Calculated properties

crystal	symmetry	case	method	result
TiCu3	Pm-3m	-	DFT (r2SCAN)	magnetization M 0.40 μB/atom
K2HfF4BrCl	Cm	at 6 gigapascals	hybrid DFT (HSE06)	calculated energy band gap 6.43 eV